Calculated properties

Task: estimate the DFT-r2SCAN result for Ba₂STe (space group R3̄m) (biaxially strained by +1.5% in the (0001) plane).
Answer: computed E_gap 2.0 eV

Q: What does DFT (LDA) give for lead mercury sulfide (Pb₂HgS₃) (space group Immm)?
A: The wavenumber of the lowest-lying optical phonon at the Brillouin zone centre (negative if imaginary) is -26.04 cm^-1.